{"formula": "S substituting for Ru at the Σ9 (221)[1-10] symmetric tilt grain boundary in CsCl-type RuAl", "case": "substituting on the most open Ru site, one solute atom per 0.80 nm²", "xc": "r²SCAN", "remark": "not checked against measurements; the solute relaxes over 1 Å off that site", "segregation energy from a substitutional site in bulk RuAl (negative if bound) [eV]": -0.54}